crystal & case & method & remark & transition level below conduction band (+1/-1) [eV] \\
\hline
substitutional fluorine impurity (F_O) in low-density (4.75 g cm⁻³) amorphous InGaZnO$_{4}$ & O site, defect-free cell: d(O–Ga) = 1.88 Å, d(O–Zn) = 2.01 Å, d(O–In) = 2.26, 2.45 Å & r2SCAN & a learned potential made the glass; not checked against measurements; one site in one model & -0.28 \\